First-principles data

Calculations on CSiGe2 (P-4m2) with PET-OMAD-S (machine-learned potential) yield a bulk modulus K of 110 GPa. With DFT-PBEsol, we obtain for ZrTaC2 (P4/mmm) a bulk modulus K of 289 GPa. Calculations on Al2 S3 (Cc, #9) with DFT-PBEsol yield a bulk modulus K of 33 GPa. Calculations on B2 N1 P1 (P-4m2, #115) with DFT-PBEsol yield a bulk modulus K of 232 GPa. With DFT-PBEsol, we obtain for Hg1 Y1 (Pm-3m, #221) a bulk modulus K of 75 GPa. Calculations on Au1 In1 Pd2 Sn2 (P-3m1, #164) with PET-MAD-S 1.6 (machine-learned potential) yield a bulk modulus K of 80 GPa. With DFT-PBEsol, we obtain for HfTiC (Cmmm) a bulk modulus K of 190 GPa. With DFT-r2SCAN, we obtain for C1 Mo1 Ti1 (I-4m2, #119) a bulk modulus K of 205 GPa. Calculations on As1 Ga1 P1 Sc1 (P3m1, #156) with DFT-PBEsol yield a bulk modulus K of 66 GPa. Calculations on Cu1 Li2 Sn1 (F-43m, #216) with DFT-r2SCAN yield a bulk modulus K of 57 GPa. Calculations on RuTi2C2N (P-3m1) with PET-OMat-S (machine-learned potential) yield a bulk modulus K of 272 GPa. With MACE-MPA-0 (machine-learned potential), we obtain for N3 Nb1 Ta1 Ti1 (I4mm, #107) a bulk modulus K of 285 GPa. Calculations on C2 Mo1 Ta3 (P3m1, #156) with PET-MAD-S 1.6 (machine-learned potential) yield a bulk modulus K of 244 GPa. Calculations on N1 W1 Zr1 (P4/nmm, #129) with DFT-PBEsol yield a bulk modulus K of 182 GPa. With DFT-PBEsol, we obtain for C2 Nb1 Zr1 (Pmmn, #59) (superlattice, 2/2 stacking) a bulk modulus K of 277 GPa. With PET-OMAD-S (machine-learned potential), we obtain for chalcopyrite AgGaS2 (I-42d, #122) a bulk modulus K of 68 GPa. In the lab, AgGaS2 (I-42d) shows a bulk modulus of 60 GPa (chalcopyrite).